First-principles data

PET-OMAD-S (machine-learned potential) run on Mg2SeTe in R-3m, #166 finished: E_form = -1.02 eV/atom
MACE-MPA-0 (machine-learned potential) run on Nb2MoPt in P4/mmm, #123 finished: E_form = -0.30 eV/atom
rSCAN run on AuScTe2 in I-42d, #122 (remark: doubtful: it includes the strain energy of another functional's geometry) finished: E_form = -0.72 eV/atom
PBEsol run on La2PbSnO6 in R-3 finished: E_form = -2.47 eV/atom
rVV10 run on Cu2TeI3Br3 in P1, #1 finished: E_form = -0.51 eV/atom
optB88-vdW run on InAl6N7 in R3m (remark: doubtful: it includes the strain energy of another functional's geometry) finished: E_form = -1.38 eV/atom
N12 run on Fe10SiGe in C2/m, #12 finished: E_form = -0.24 eV/atom
mBEEF run on TiGeSi in C2/c (remark: doubtful: it includes the strain energy of another functional's geometry) finished: E_form = -0.42 eV/atom